Nb3Cu (P4/nmm), neutral Cu vacancy, 32-atom cell by DFT-PBEsol → DOS near E<sub>F</sub> (about ±0.4 eV) 0.909 states/eV per atom